Calculated properties

We ran r2SCAN on Al9Co2La (space group I41/amd, no. 141) and found that its resistivity–mean free path product along the worst axis is 43.7 ×10⁻¹⁶ Ω m².

We ran r²SCAN+U shifted to the HSE06 gap on O6TlUW (space group Imma, no. 74) and found that its theoretical absorption onset energy minus bandgap is 1.42 eV, its photon energy hν at the 10 per micron onset of direct absorption is 4.24 eV, its coefficient of direct absorption for 589 nm light is 0.00 per μm and its ideal solar cell efficiency for a 0.5 μm thick absorber with direct absorption only is 0.8 %.

We ran HSE06 on MnN6Th3 (space group Cmc21, no. 36) and found that its theoretical min. direct gap is 0.82 eV.

We ran r2SCAN on Cs3SrCa2F9 (space group P-3m1) and found that its E above hull is 7 meV per atom, its atomization energy per atom is 4.78 eV atom⁻¹ and its crystallographic density Dx is 4.21 g cm⁻³.

When CdCl2H2O2Sr (space group P3m1, no. 156) is calculated with r²SCAN+rVV10, the average volume of strontium atoms by Bader partitioning is 17.1 Å3, the average volume of cadmium atoms by Bader partitioning is 16.3 Å3, the average volume of oxygen atoms by Bader partitioning is 16.5 Å3, the average volume of hydrogen atoms by Bader partitioning is 2.4 Å3 and the average volume of chlorine atoms by Bader partitioning is 29.4 Å3.

We ran r2SCAN on C2CaCoRu (space group I-4m2, no. 119) and found that its interband part of Im ε(ω) at a photon energy of 0.5 eV is 8.5, its interband part of Im ε(ω) at a photon energy of 0.75 eV is 19, its interband part of Im ε(ω) at a photon energy of 1 eV is 13, its interband part of Im ε(ω) at a photon energy of 1.25 eV is 14, its interband part of Im ε(ω) at a photon energy of 1.5 eV is 15 and its interband part of Im ε(ω) at a photon energy of 2 eV is 12.

When IrPt2Rh (space group Pmm2, no. 25) is calculated with r2SCAN, the C_abs/V of a small sphere in water (400–700 nm) is 7.6 μm²/μm³ and the C_abs/V of a small sphere in water (700–1350 nm) is 1.5 μm²/μm³.

When AlNi2Zn (space group P4/mmm, no. 123) is calculated with r2SCAN, the 450 nm reflectance is 40 %, the 550 nm reflectance is 49 %, the 633 nm reflectance is 55 % and the 650 nm reflectance is 57 %.

When SmCdTl (space group P63/mmc) is calculated with r2SCAN, the Sm 5d partial density of states at the Fermi level per eV per Sm atom is 0.97, the Cd 4d partial density of states at the Fermi level per eV per Cd atom is 0.020, the Tl 6s partial density of states at the Fermi level per eV per Tl atom is 0.008 and the Tl 6p partial density of states at the Fermi level per eV per Tl atom is 0.48.

We ran HSE06 on P2PrSe6Tl (space group P21/c, no. 14) (remark: 4f levels left out) and found that its theoretical band gap is 2.54 eV.

We ran HSE06 on GeRb2Se4Zn (space group I-42m, no. 121) and found that its theoretical min. direct gap is 3.04 eV, its theoretical Eg^SOC is 2.52 eV and its theoretical direct gap Eg,dir with spin-orbit coupling included is 3.03 eV.

When ordered La2Br2.5Cl0.5 (space group C2/m, no. 12) is calculated with r²SCAN+rVV10, the K0 is 32 GPa.

When AuPZr2 (space group R-3m, no. 166) is calculated with r2SCAN, the 450 nm reflectance is 43 %, the 550 nm reflectance is 45 %, the 633 nm reflectance is 50 % and the 650 nm reflectance is 51 %.

When Pd4PtV5 (space group P4/mmm, no. 123) is calculated with r2SCAN, the magnetic moment is 0.00 μB/atom.

When FeRh3Zr8 (space group C222, no. 21) is calculated with r2SCAN, the intraband plasma frequency is 2.67 eV, the square root of the mean-square Fermi velocity is 2.15 ×10⁵ m/s, the ρ·λ is 16.6 ×10⁻¹⁶ Ω m², the minimum plasma energy ħω_p is 2.48 eV, the maximum plasma energy ħω_p is 2.80 eV and the ρ × λ (best axis) is 15.4 ×10⁻¹⁶ Ω m².

We ran r2SCAN on Ti2V5Mo4 (space group C2/m) and found that its K0 is 193 GPa.